Computed values

tetragonal AgCu3Zn4 (P4/mmm) by r2SCAN+SOC => average DOS within approximately ±0.4 eV of the Fermi level 0.242 states/eV per atom
monoclinic ordered K0.4Li0.6Br (C2/m), neutral F(i) center, 30 atoms per supercell by PBEsol => cell spin magnetic moment 1 Bohr magnetons, maximum atom-resolved spin moment 0.345 Bohr magnetons
hexagonal TaMnB4 (P6/mmm), neutral V(B) center, 48-site supercell, all Δμ = 0 relative to the elemental phases by TM (remark: doubtful: it includes the strain energy of another functional's geometry) => formation enthalpy 1.01 eV
Rh2In2Sn, slab cut parallel to the (10-10) plane, thickness: approx. 8 Å, indexing: ordered cell by HSE06 => average DOS within approximately ±0.2 eV of the Fermi level 0.396 states/eV per atom
tetragonal Cu2ZnGeTe4 (I-4), Pd(Cu) center (site 2 of 2), 1-in-8 replacement by PET-MAD-S 1.6 (machine-learned potential) => substitution energy E_sub 0.18 eV
monoclinic Ge2Si (P21) by HSE06 => computed largest spacing between adjacent energy levels near the Fermi level 1.248 eV, computed occupied-unoccupied gap 1.248 eV
tetragonal Rh2MoO6 (P42/mnm) by PBEsol => average DOS within approximately ±0.4 eV of the Fermi level 0.401 states/eV per atom
Ti6InSb2 (P-62m), Bi substituting for Sb, 25% Bi by SCAN => average DOS within approximately ±0.4 eV of the Fermi level 0.752 states/eV per atom